Computed values

According to DFT-r2SCAN, Pt (Fm-3m) has a density of states within about 0.2 eV of the Fermi level of 1.771 states/eV per atom, a mean Fermi velocity of 4.213 10⁵ m/s, a shear modulus (Hill average) of 54.62 GPa, a Young's modulus (Hill average) of 153.3 GPa, an elastic constant C11 of 319.7 GPa and an elastic constant C12 of 237.6 GPa. In the lab, it shows a shear modulus of 61 GPa (fcc), a Young's modulus of 167 GPa (thin rod), a C11 of 347 GPa (cubic, single crystal, 298 K) and a C12 of 250.7 GPa (single crystal, 300 K). At the DFT (LDA) level, hexagonal tungsten phosphide (P-6m2) shows a density of states within about 0.2 eV of the Fermi level of 0.400 states/eV per atom and a mean Fermi velocity of 6.583 10⁵ m/s. At the RPBE level, a free-standing 2D crystal of Ni2PClBr2 (uniaxial strain ε_yy = +3%, y in-plane and ⊥ shortest lattice vector) shows a density of states within about 0.2 eV of the Fermi level of 0.425 states/eV per atom, a spin polarisation near the Fermi level of 9.08 %, a largest spin moment on one atom of 0.876 μB and a uniaxial stress, positive in tension of 1.183 N/m. According to rev-vdW-DF2, orthorhombic NbTa3C4 (Cmmm) has a density of states within about 0.2 eV of the Fermi level of 0.328 states/eV per atom. According to LAK, La2ScTiO6 (Fm-3m) has a density of states within about 0.2 eV of the Fermi level of 0.490 states/eV per atom. According to DFT-PBE, monoclinic PdCo6 (C2/m) (-2% equibiaxial strain in (100)) has a density of states within about 0.2 eV of the Fermi level of 1.036 states/eV per atom, a spin polarisation near the Fermi level of -71.03 % and a largest spin moment on one atom of 1.747 μB. At the DFT (LDA) level, tetragonal Pt2Co3Mn3 (P4mm) (+1% equibiaxial strain in (001)) (remark: not the ground state) shows a density of states within about 0.2 eV of the Fermi level of 1.154 states/eV per atom, a spin polarisation near the Fermi level of -32.89 % and a largest spin moment on one atom of 3.436 μB. At the DFT-PBE level, orthorhombic Co7Ru (Amm2) shows a density of states within about 0.2 eV of the Fermi level of 1.093 states/eV per atom, a spin polarisation near the Fermi level of -32.13 % and a largest spin moment on one atom of 1.663 μB. At the PBE+D3(BJ) level, monoclinic tantalum ditelluride (C2/m) (+2.4% equibiaxial strain in (001)) shows a density of states within about 0.2 eV of the Fermi level of 0.407 states/eV per atom, an energy relative to the unstrained cell of 9.935 meV/atom and a mean in-plane stress, positive in tension of 2.425 GPa. At the DFT (LDA) level, orthorhombic Zr2Sr2Se3Te3 (Amm2) shows a density of states within about 0.2 eV of the Fermi level of 0.211 states/eV per atom. At the PBE+D3(BJ) level, hexagonal indium monosulfide (P6_3/mmc) (initial structure: wurtzite) shows a density of states within about 0.2 eV of the Fermi level of 0.486 states/eV per atom, a mean Fermi velocity of 5.690 10⁵ m/s and an energy relative to the P63/mmc structure of 188.7 meV/atom. According to WC, orthorhombic Al2In2N3P (Pmm2) (+2.25% equibiaxial strain in (001)) has a density of states within about 0.2 eV of the Fermi level of 0.066 states/eV per atom.